formula & case & functional & remark & sphere-integrated spin magnetization of the escaping fragment at 220.09 fs [μ_B] & sphere-integrated spin magnetization of the escaping fragment at 272.49 fs [μ_B] & sphere-integrated spin magnetization of the escaping fragment at 326.73 fs [μ_B] \\
\hline
monoclinic HfO$_{2}$ ($\bar{1}$11) slab, initially bare and then modified by exchanging O for 2 Br (5.3 per nm²) & recoil ejection of HfBr2 from the surface, kick along the outward normal to the group HfBr2 as a whole, which has 3 Hf-Br and 1 Hf-O bonds to the surface and whose Hf lies 2.07 Å below the highest atom, 1.31 nm² cell at 0 K, one trajectory after a recoil of 12.2 eV, the departing fragment being the kicked atoms with any ligands that hung on them, less any that have broken away & r2SCAN molecular dynamics & may be off, as the trajectory didn't conserve energy well & 0.00 & 0.00 & 0.00 \\